First-principles data

With r²SCAN, we obtain for the strontium bismuth vanadium oxide Sr₂BiVO₆ [Cmc2₁] an elastic stiffness constant C11 of 118 GPa, an elastic stiffness constant C12 of 24.7 GPa, an elastic stiffness constant C13 of 50.7 GPa, an elastic stiffness constant C22 of 68.4 GPa, an elastic stiffness constant C23 of 40.3 GPa and an elastic stiffness constant C33 of 152 GPa.
With r²SCAN, we obtain for Hg2P2O7·2H2O [P-1] an elastic stiffness constant C11 of 47.7 GPa, an elastic stiffness constant C12 of 26.4 GPa, an elastic stiffness constant C13 of 29.1 GPa, an elastic stiffness constant C22 of 77.1 GPa, an elastic stiffness constant C23 of 43.2 GPa and an elastic stiffness constant C33 of 74.4 GPa.
Calculations on YAuSi [P63/mmc] with r²SCAN yield an elastic stiffness constant C11 of 219 GPa, an elastic stiffness constant C12 of 88.6 GPa, an elastic stiffness constant C13 of 73.3 GPa, an elastic stiffness constant C33 of 114 GPa and an elastic stiffness constant C44 of 49.8 GPa.
With r²SCAN, we obtain for Cr3FeIr12 [P4/mmm] an elastic stiffness constant C11 of 505 GPa, an elastic stiffness constant C12 of 215 GPa, an elastic stiffness constant C13 of 209 GPa, an elastic stiffness constant C33 of 504 GPa, an elastic stiffness constant C44 of 246 GPa and an elastic stiffness constant C66 of 255 GPa.
With r²SCAN, we obtain for the yttrium gold germanide Y₃Au₂Ge₄ [C2/m] an elastic stiffness constant C44 of 40.1 GPa, an elastic stiffness constant C55 of 44.7 GPa, an elastic stiffness constant C66 of 53.8 GPa, an elastic stiffness constant C15 of -13.8 GPa, an elastic stiffness constant C25 of -14.2 GPa and an elastic stiffness constant C35 of -32.1 GPa.
Calculations on TlC₄O₂F₂ [P-1] with r²SCAN yield an elastic stiffness constant C11 of 17.6 GPa, an elastic stiffness constant C12 of 12.8 GPa, an elastic stiffness constant C13 of 16.0 GPa, an elastic stiffness constant C22 of 29.6 GPa, an elastic stiffness constant C23 of 27.9 GPa and an elastic stiffness constant C33 of 88.1 GPa.
Calculations on HfAgZn [P4/nmm] with r²SCAN yield an elastic stiffness constant C11 of 160 GPa, an elastic stiffness constant C12 of 71.5 GPa, an elastic stiffness constant C13 of 103 GPa, an elastic stiffness constant C33 of 136 GPa, an elastic stiffness constant C44 of 76.5 GPa and an elastic stiffness constant C66 of 52.1 GPa.
Calculations on intermetallic Mn₂Ni₉Bi [P4/mmm] with r²SCAN yield an elastic stiffness constant C11 of 250 GPa, an elastic stiffness constant C12 of 136 GPa, an elastic stiffness constant C13 of 136 GPa, an elastic stiffness constant C33 of 231 GPa, an elastic stiffness constant C44 of 97.7 GPa and an elastic stiffness constant C66 of 112 GPa.